Simulation summary

Task: estimate the r2SCAN result for vacant O site near the boundary between non-crystalline ZrO₂ and non-crystalline Al₂O₃ (1.7 Å from interface 2 in a-ZrO₂, coordinated by 1 Al and 2 Zr) (remark: one site in one model; one charge is only metastable; the glass itself may hold the carrier; includes a wider rearrangement of the stack; the carrier is trapped on other atoms nearby; not converged with the cell's size; the same calculation in HSE06 missed its lab check).
Answer: transition level above valence band of amorphous ZrO2 (+1/0) 4.15 eV